Simulation summary

We ran DFT-r2SCAN on an O atom (bonded to 1 Ga and 2 Zn; 3.19 Å from the defect) at an O vacancy (charge 0; the missing O was bonded to 3 Ga; nearest metals Ga at 1.3 Å, Ga at 1.8 Å, Ga at 2.9 Å, Zn at 3.4 Å and Ga at 3.5 Å) in amorphous Ga-Zn mixed oxide with a molar Ga-to-Zn ratio of 2:1 (remark: such values missed their lab check; a learned potential made the glass; includes a lasting rearrangement of the glass) and found that its ¹⁷O quadrupole coupling C_Q (eQV_zz/h) is 3.93 MHz and its electric field gradient asymmetry parameter is 0.74.

When an O atom (bonded to 2 In and 1 Zn at 1.91 to 2.08 Å) in non-crystalline In–Ga–Zn oxide with [In]:[Ga]:[Zn] = 2:1:2 (defect-free, quenched sample 5) is calculated with r2SCAN with semicore states (remark: such values missed their lab check; a learned potential made the glass), the ¹⁷O quadrupole coupling C_Q (eQV_zz/h) is 4.80 MHz.

We ran HSE06 on r2SCAN geometries on an O atom (neighbours Ga at 1.84 Å (which has 4 O), Ga at 1.86 Å (4 O), Ga at 1.98 Å (3 O); 2.16 Å from the defect) at an O vacancy (charge 0; the missing O was bonded to 3 Ga; nearest metals Ga at 1.4 Å, Ga at 1.6 Å, Ga at 2.3 Å, Ga at 3.1 Å and Ga at 3.6 Å) in amorphous Ga2O3 (remark: such values missed their lab check; a learned potential made the glass) and found that its ¹⁷O quadrupole coupling C_Q (eQV_zz/h) is 6.50 MHz and its electric field gradient asymmetry parameter is 0.25.

We ran DFT-r2SCAN on an O atom (neighbours Ga at 1.80 Å (which has 4 O), Ga at 1.97 Å (5 O), Zn at 2.03 Å (4 O), Zn at 2.49 Å (5 O); 2.17 Å from the defect) at an O vacancy (charge +2; the missing O was bonded to 2 Ga and 2 Zn; nearest metals Ga at 2.1 Å, Zn at 2.2 Å, Zn at 2.5 Å, Ga at 2.6 Å and Ga at 3.4 Å) in non-crystalline In–Ga–Zn oxide with [In]:[Ga]:[Zn] = 1:2:1 (remark: such values missed their lab check; a learned potential made the glass) and found that its ¹⁷O quadrupole coupling C_Q (eQV_zz/h) is 4.26 MHz and its electric field gradient asymmetry parameter is 0.62.

When an O atom (bonded to 4 Zn; 2.83 Å from the defect) at interstitial H (charge -1; as H on metal; nearest metals Zn at 1.6 Å, Zn at 1.8 Å, Zn at 3.0 Å, Zn at 3.0 Å and Zn at 3.2 Å) in amorphous Ga-Zn mixed oxide with a molar Ga-to-Zn ratio of 1:5 is calculated with HSE06 on r2SCAN geometries (remark: such values missed their lab check; a learned potential made the glass; usually not the lowest form at this charge), the ¹⁷O quadrupole coupling C_Q (eQV_zz/h) is -2.12 MHz.

When an O atom (bonded to 3 In; 3.31 Å from the defect) at an O vacancy holding one H (charge +1; as H on metal; the missing O was bonded to 1 In and 2 Ga; nearest metals In at 1.6 Å, Ga at 1.9 Å, Ga at 3.2 Å, In at 3.2 Å and Ga at 3.3 Å) in amorphous In-Ga mixed oxide with a molar In-to-Ga ratio of 2:1 is calculated with HSE06 on r2SCAN geometries (remark: such values missed their lab check; a learned potential made the glass; includes a lasting rearrangement of the glass), the ¹⁷O quadrupole coupling C_Q (eQV_zz/h) is 5.50 MHz.

We ran HSE06 on r2SCAN geometries on an O atom (bonded to 1 In and 3 Zn; 3.47 Å from the defect) at two interstitial H from a split H2 (charge 0; as one H on metal and a hydroxyl; the metals nearest to either H are Zn at 1.7 Å, Zn at 1.7 Å, Zn at 2.3 Å, Zn at 2.4 Å and Zn at 2.6 Å) in amorphous In-Zn mixed oxide with a molar In-to-Zn ratio of 1:5 (remark: such values missed their lab check; a learned potential made the glass) and found that its ¹⁷O quadrupole coupling C_Q (eQV_zz/h) is -2.77 MHz.

When an O atom (bonded to 1 In and 3 Zn; 3.88 Å from the defect) at interstitial H (charge +1; as a hydroxyl; nearest metals Zn at 2.3 Å, In at 2.5 Å, In at 2.5 Å, In at 2.7 Å and In at 2.8 Å) in amorphous In-Zn mixed oxide with a molar In-to-Zn ratio of 1:3 is calculated with HSE06 on r2SCAN geometries (remark: such values missed their lab check; a learned potential made the glass; the sign means little, as η is near 1), the ¹⁷O quadrupole coupling C_Q (eQV_zz/h) is -2.42 MHz.

We ran LAK on r2SCAN geometries on an O atom (neighbours In at 2.07 Å (which has 5 O), In at 2.13 Å (5 O), In at 2.17 Å (5 O), In at 2.42 Å (6 O); 3.99 Å from the defect) at an O vacancy (charge +2; the missing O was bonded to 2 In and 1 Zn; nearest metals Zn at 1.5 Å, In at 2.1 Å, Zn at 2.7 Å, In at 2.9 Å and Zn at 3.1 Å) in amorphous In-Zn oxide (In:Zn = 2:1) (remark: such values missed their lab check; a learned potential made the glass) and found that its ¹⁷O quadrupole coupling C_Q (eQV_zz/h) is 2.56 MHz and its electric field gradient asymmetry parameter is 0.57.

When an O atom (bonded to 4 In; 2.87 Å from the defect) at an O vacancy (charge 0; the missing O was bonded to 2 In, 1 Ga and 1 Zn; nearest metals Zn at 1.6 Å, Ga at 1.7 Å, In at 2.4 Å, In at 2.6 Å and In at 3.5 Å) in non-crystalline In–Ga–Zn oxide with [In]:[Ga]:[Zn] = 2:3:1 is calculated with LAK on r2SCAN geometries (remark: such values missed their lab check; a learned potential made the glass), the ¹⁷O quadrupole coupling C_Q (eQV_zz/h) is -1.29 MHz.

We ran LAK on r2SCAN geometries on an O atom (bonded to 1 In, 1 Ga and 1 Zn at 1.91 to 2.22 Å) in non-crystalline In–Ga–Zn oxide with [In]:[Ga]:[Zn] = 3:2:1 (defect-free, quenched sample 6) (remark: such values missed their lab check; a learned potential made the glass) and found that its ¹⁷O quadrupole coupling C_Q (eQV_zz/h) is 3.84 MHz.

When an O atom (bonded to 4 In; 2.82 Å from the defect) at interstitial H (charge -1; as a hydroxyl; nearest metals In at 2.5 Å, In at 2.7 Å, In at 2.8 Å, In at 2.9 Å and In at 2.9 Å) in a-In2O3 is calculated with DFT-r2SCAN (remark: such values missed their lab check; a learned potential made the glass; it may ionize in a larger cell; metals trap two of the electrons, and in HSE06 such forms are almost never as stable as charge +1; includes a lasting rearrangement of the glass), the ¹⁷O quadrupole coupling C_Q (eQV_zz/h) is -1.73 MHz and the electric field gradient asymmetry parameter is 0.57.

We ran DFT-r2SCAN on an O atom (bonded to 2 In and 1 Ga; 3.35 Å from the defect) at interstitial H (charge +1; as a hydroxyl; nearest metals In at 2.6 Å, Ga at 2.7 Å, In at 2.7 Å, In at 2.8 Å and In at 2.8 Å) in amorphous In-Ga-Zn oxide (In:Ga:Zn = 3:1:1) (remark: such values missed their lab check; a learned potential made the glass) and found that its ¹⁷O quadrupole coupling C_Q (eQV_zz/h) is 5.88 MHz and its electric field gradient asymmetry parameter is 0.45.

We ran DFT-r2SCAN on an O atom (bonded to 3 Ga; 3.49 Å from the defect) at an O vacancy (charge +2; the missing O was bonded to 2 Ga; nearest metals Ga at 1.9 Å, Ga at 2.7 Å, Ga at 2.8 Å, In at 2.8 Å and Ga at 3.1 Å) in amorphous In-Ga mixed oxide with a molar In-to-Ga ratio of 1:2 (remark: such values missed their lab check; a learned potential made the glass) and found that its ¹⁷O quadrupole coupling C_Q (eQV_zz/h) is 3.91 MHz and its electric field gradient asymmetry parameter is 0.39.

When an O atom (bonded to 2 In and 2 Zn; 3.69 Å from the defect) at an O vacancy with one H 2.5 Å away (charge -1; as H on metal; the missing O was bonded to 3 In; the metals nearest to the vacant site are In at 1.9 Å, In at 2.2 Å, In at 2.4 Å, In at 2.5 Å and Ga at 3.6 Å) in non-crystalline In–Ga–Zn oxide with [In]:[Ga]:[Zn] = 5:1:6 is calculated with HSE06 on r2SCAN geometries (remark: such values missed their lab check; a learned potential made the glass; it may ionize in a larger cell; metals trap two of the electrons, and in HSE06 such forms are almost never as stable as charge +1; includes a lasting rearrangement of the glass), the ¹⁷O quadrupole coupling C_Q (eQV_zz/h) is -2.39 MHz.

We ran DFT-r2SCAN on an O atom (bonded to 2 Ga and 2 Zn; 2.60 Å from the defect) at an O vacancy holding one H (charge -1; as H on metal; the missing O was bonded to 2 Ga and 1 Zn; nearest metals Zn at 1.8 Å, Ga at 1.9 Å, Ga at 2.1 Å, Zn at 2.7 Å and Ga at 3.4 Å) in amorphous Ga-Zn mixed oxide with a molar Ga-to-Zn ratio of 1:2 (remark: such values missed their lab check; a learned potential made the glass; metals trap two of the electrons, and in HSE06 such forms are almost never as stable as charge +1) and found that its ¹⁷O quadrupole coupling C_Q (eQV_zz/h) is 2.78 MHz and its electric field gradient asymmetry parameter is 0.20.

When an O atom (bonded to 1 In, 1 Ga and 1 Zn; 3.06 Å from the defect) (the lower in coupling of 2 such) at an O vacancy holding one H (charge -1; as H on metal; the missing O was bonded to 2 In and 2 Zn; nearest metals Zn at 1.8 Å, Zn at 2.0 Å, In at 2.1 Å, In at 2.6 Å and Zn at 3.8 Å) in amorphous InGaZnO4 is calculated with DFT-r2SCAN (remark: such values missed their lab check; a learned potential made the glass; it may ionize in a larger cell; metals trap two of the electrons, and in HSE06 such forms are almost never as stable as charge +1), the ¹⁷O quadrupole coupling C_Q (eQV_zz/h) is 4.72 MHz and the electric field gradient asymmetry parameter is 0.30.

We ran DFT-r2SCAN on an O atom (of a hydroxyl; neighbours Ga at 1.87 Å (which has 4 O), Ga at 1.94 Å (5 O); H at 0.997 Å; 1.0 Å from the defect) at an O vacancy holding two H (charge +2; as one H on metal and a hydroxyl; the missing O was bonded to 3 Ga; nearest metals Ga at 1.9 Å, Ga at 2.0 Å, Ga at 2.4 Å, In at 3.3 Å and Ga at 3.3 Å) in amorphous In-Ga mixed oxide with a molar In-to-Ga ratio of 1:1 (remark: such values missed their lab check; a learned potential made the glass; the sign means little, as η is near 1) and found that its ¹⁷O quadrupole coupling C_Q (eQV_zz/h) is 6.38 MHz and its electric field gradient asymmetry parameter is 0.89.

We ran HSE06 on r2SCAN geometries on an O atom (bonded to 2 Ga and 1 Zn; 2.75 Å from the defect) at an O vacancy holding two H (charge 0; as two H on metals; the missing O was bonded to 3 Ga; nearest metals Ga at 1.7 Å, Ga at 1.9 Å, Ga at 2.0 Å, Ga at 3.2 Å and Zn at 3.2 Å) in amorphous Ga-Zn mixed oxide with a molar Ga-to-Zn ratio of 5:1 (remark: such values missed their lab check; a learned potential made the glass; includes a lasting rearrangement of the glass) and found that its ¹⁷O quadrupole coupling C_Q (eQV_zz/h) is -5.62 MHz.

We ran LAK on r2SCAN geometries on an O atom (bonded to 2 Ga and 1 Zn at 1.85 to 1.99 Å) in non-crystalline In–Ga–Zn oxide with [In]:[Ga]:[Zn] = 1:4:1 (defect-free, quenched sample 8) (remark: such values missed their lab check; a learned potential made the glass) and found that its ¹⁷O quadrupole coupling C_Q (eQV_zz/h) is 5.33 MHz.

We ran LAK on r2SCAN geometries on an O atom (neighbours Zn at 1.91 Å (which has 4 O), Ga at 1.91 Å (4 O), Zn at 1.96 Å (4 O), In at 2.26 Å (6 O); 2.78 Å from the defect) at an O vacancy (charge 0; the missing O was bonded to 2 In and 1 Zn; nearest metals In at 2.0 Å, Zn at 2.3 Å, In at 2.6 Å, Zn at 2.6 Å and In at 3.0 Å) in non-crystalline In–Ga–Zn oxide with [In]:[Ga]:[Zn] = 2:1:3 (remark: such values missed their lab check; a learned potential made the glass; it may ionize in a larger cell) and found that its ¹⁷O quadrupole coupling C_Q (eQV_zz/h) is -2.17 MHz and its electric field gradient asymmetry parameter is 0.61.

When an O atom (bonded to 2 In and 1 Ga; 3.76 Å from the defect) at an O vacancy with one H 2.7 Å away (charge -1; as H on metal; the missing O was bonded to 1 In, 1 Ga and 1 Zn; the metals nearest to the vacant site are Zn at 1.8 Å, In at 1.8 Å, In at 2.8 Å, In at 2.9 Å and Ga at 3.1 Å) in non-crystalline In–Ga–Zn oxide with [In]:[Ga]:[Zn] = 4:2:3 is calculated with DFT-r2SCAN (remark: such values missed their lab check; a learned potential made the glass; metals trap two of the electrons, and in HSE06 such forms are almost never as stable as charge +1), the ¹⁷O quadrupole coupling C_Q (eQV_zz/h) is 6.13 MHz and the electric field gradient asymmetry parameter is 0.45.

We ran LAK on r2SCAN geometries on an O atom (bonded to 3 In and 1 Zn; 2.89 Å from the defect) at interstitial H (charge +1; as a hydroxyl; nearest metals Zn at 2.5 Å, Zn at 2.5 Å, In at 2.7 Å, In at 2.7 Å and In at 2.8 Å) in amorphous In-Zn mixed oxide with a molar In-to-Zn ratio of 5:1 (remark: such values missed their lab check; a learned potential made the glass) and found that its ¹⁷O quadrupole coupling C_Q (eQV_zz/h) is -1.50 MHz.

When an O atom (bonded to 4 In at 2.14 to 2.21 Å) in amorphous In-Ga-Zn oxide (In:Ga:Zn = 5:1:3) (defect-free, quenched sample 5) is calculated with r2SCAN with semicore states (remark: such values missed their lab check; a learned potential made the glass), the ¹⁷O quadrupole coupling C_Q (eQV_zz/h) is 2.43 MHz.